Simulation summary

When C4GeSi3 (Cm, monoclinic) is calculated with GFN1-xTB (tight binding) (remark: doubtful: it includes the strain energy of another functional's geometry), the energy of mixing ΔE_mix (reference states: SiC and GeC, both in space group P63mc) is -63.43 meV per atom.